DFT results

Task: estimate the GGA-PBE result for Cu (space group I4/mmm).
Answer: electronic DOS in a window of about ±0.2 eV centered on the Fermi energy 0.315 states/eV per atom and relative total energy (P63/mmc phase taken as zero) 34.89 meV atom⁻¹

Q: What does r2SCAN+rVV10 give for rhombohedral LuSnPBr (space group R3m, no. 160) (remark: doubtful: it includes the strain energy of another functional's geometry)?
A: The formation enthalpy is -1.00 eV/atom.

Experimentally, SnS2 (P-3m1) has a band gap of 2.1 eV (n-type).
Q: What does revPBE give for tetragonal SnS2 (space group I-42d, no. 122) ([001], [110] shear strain component = +1.2%)?
A: The computed E_gap is 1.83 eV.

Q: What does PET-OMAD-S+D3(BJ) (machine-learned potential) give for rhombohedral AgAlSSe (space group R3m, no. 160) (-1.5% isotropic strain within the (0001) plane)?
A: The cell volume per atom is 21.9 Å³/atom.

In the lab, GaP (F-43m) shows a band gap of 2.26 eV (cubic, 300 K).
Task: estimate the r²SCAN result for GaP.
Answer: computed E_gap 1.91 eV

Q: What does SevenNet-l3i5 (machine-learned potential) give for hexagonal BaMoS3 (space group P6_3/mmc, no. 194)?
A: The cell volume per atom is 22.9 Å³/atom.

Q: What does LAK give for rhombohedral LaYAl2O6 (space group R32, no. 155) (remark: doubtful)?
A: The direction-averaged hole mass m_h (harmonic mean) is 1.058 m0.

Q: What does GGA-PBEsol give for rhombohedral Pb3Ge2Te5 (space group R-3m, no. 166) (+1% isotropic strain within the (10-10) plane)?
A: The cell volume per atom is 30.5 Å³/atom.

Task: estimate the GGA-PBEsol result for tetragonal BaCaNb2O6 (space group P4/mmm, no. 123) (keeping the SrCaNb2O6 lattice).
Answer: electronic DOS in a window of about ±0.2 eV centered on the Fermi energy 0.230 states/eV per atom

Q: What does revTPSS give for SrCaSTe (space group R3m) (+2% uniaxial strain along [0001])?
A: The computed E_gap is 1.50 eV.

Task: estimate the GGA-PBEsol result for orthorhombic SnWO5 (space group Pmn2_1, no. 31) (uniaxial [001] strain of -1.2%).
Answer: m_e* 0.67 m0

Q: What does GFN1-xTB (tight binding) give for trigonal Ga3PAs2 (space group P3m1, no. 156)?
A: The cell volume per atom is 23.4 Å³/atom.

Q: What does LDA give for Ag2GaAlTe4 (space group I-4)?
A: The m_e* is 0.07 m0.

Q: What does MACE-MPA-0 (machine-learned potential) give for tetragonal Nb2O5 (space group I4/mmm, no. 139)?
A: The relative total energy (Pmm2 phase taken as zero) is 75.94 meV atom⁻¹.

Task: estimate the GGA-PBEsol result for cubic Lu2AgTl (space group Fm-3m, no. 225) (at 4.5 GPa).
Answer: cell volume per atom 21.9 Å³/atom

Q: What does LAK give for cubic GdRu2 (space group Fd-3m, no. 227) (+2.4% isotropic strain within the (001) plane) (remark: doubtful)?
A: The computed E_gap is 0.00 eV.

Task: estimate the GGA-PBE result for alpha-Si3N4 (space group P31c) (+2.4% biaxial strain in the (10-10) plane) (remark: doubtful).
Answer: direction-averaged hole mass m_h (harmonic mean) 1.481 m0

Task: estimate the PW91 result for GeSi3 (space group Fmm2) (+2% biaxial strain in the (100) plane).
Answer: computed E_gap 0.00 eV

Q: What does MACE-MPA-0+D3(BJ) (machine-learned potential) give for monoclinic ordered CdSe0.375Te0.625 (space group Pm, no. 6) (uniaxial [010] strain of -1.2%)?
A: The strain energy is 0.504 meV atom⁻¹ and the applied uniaxial stress (σ > 0 for tension) is -0.411 GPa.

Task: estimate the PET-MAD-S 1.6+D3(BJ) (machine-learned potential) result for HfSSe (space group C2/m) (at 4.5 GPa).
Answer: cell volume per atom 21.5 Å³/atom

Q: What does GGA-PBE give for tetragonal Li2Fe2PAs (space group P4mm, no. 99) (treated as non-magnetic)?
A: The unit-cell parameter a is 3.740 Å, the lattice parameter c is 5.990 Å, the density ρ is 4.588 g/cm^3 and the mean nearest-neighbor separation is 2.382 Å.

Task: estimate the r2SCAN+rVV10 result for orthorhombic ScPdZn (space group Cmcm, no. 63).
Answer: formation enthalpy -0.75 eV/atom

Task: estimate the GGA-PBE result for tetragonal NbBi (space group I4_1md, no. 109) (+0.8% isotropic strain within the (001) plane).
Answer: strain energy 1.629 meV atom⁻¹ and average in-plane stress (tensile positive) 1.504 GPa

Task: estimate the PET-OMAD-S (machine-learned potential) result for rhombohedral ZrTi6N7 (space group R-3m, no. 166) (uniaxial [1-100] strain of +0.75%).
Answer: strain energy 0.633 meV atom⁻¹ and applied uniaxial stress (σ > 0 for tension) 2.723 GPa

Q: What does GGA-PBE give for a 2D sheet of GeNBr?
A: The mean nearest-neighbor separation is 2.186 Å, the vertical height h between the lowest and highest atoms is 5.588 Å, the unit-cell parameter a is 3.321 Å, the b-axis lattice constant is 3.884 Å and the average Ge-site bond length (4 nearest neighbors) is 2.019 Å.

Q: What does PBE+D3(BJ) give for monoclinic ordered Cd0.5Zn0.5O (space group Cm, no. 8) (remark: doubtful: the gap is so narrow that the bands may be crossed or inverted)?
A: The computed E_gap is 0.08 eV.

Task: estimate the GGA-PBEsol result for tetragonal ordered In0.4Ga0.6As (space group I-4m2, no. 119) (uniaxial [110] strain of +1.5%).
Answer: unit-cell parameter a 4.140 Å, lattice parameter c 29.09 Å, density ρ 5.419 g/cm^3, mean nearest-neighbor separation 2.504 Å, shortest bond length from Ga to its first coordination sphere 2.476 Å and longest Ga bond length in the first coordination shell 2.483 Å

Q: What does r²SCAN give for hexagonal FeNbSe4 (space group P-6m2, no. 187) (-1.2% isotropic strain within the (0001) plane)?
A: The net magnetization is 0.30 μB/atom.

Task: estimate the PET-OMat-S (machine-learned potential) result for orthorhombic TiVCo2Si2 (space group Pmc2_1, no. 26) (uniaxial [001] strain of -1.2%).
Answer: strain energy 1.179 meV atom⁻¹ and applied uniaxial stress (σ > 0 for tension) -2.425 GPa

Q: What does r²SCAN give for rhombohedral Ru2N (space group R-3m, no. 166)?
A: The cell volume per atom is 11.0 Å³/atom.

Q: What does LAK give for trigonal CaH12O6Br2 (space group P321, no. 150) (uniaxial [0001] strain of -0.5%)?
A: The computed E_gap is 4.45 eV.

Q: What does PBE0@PBE give for W3MoSe4Te4 (space group Pmm2)?
A: The computed E_g (direct) is 1.907 eV.